Computed values

crystal  system  method  remark  isotropic ¹⁷⁷Hf hyperfine coupling a [MHz]  axial ¹⁷⁷Hf hyperfine coupling b (A∥ = a + 2b) [MHz]
ferroelectric orthorhombic HfO2  pair made of a F dopant on an O site and a Sc dopant on a Hf site (F_O–Sc_Hf), charge -1, spin 1/2, on the O site with 3 Hf at a mean 2.10 Å, about C1 symmetry, nucleus: Hf with 6 O at 2.06 to 2.34 Å and 1 F at 2.32 Å, with the most spin  DFT-HSE06  hardly checked against measurements for such a metal; this charge is never the stable one; the electron may be partly the host's own; the orbital term is left out, and may be large; the isotropic part lacks core polarization  3.18  6.02